Computed values

## monoclinic HgMgCd4Se5Te [Cm]
HSE06 results
volume: 29.7 Å³/atom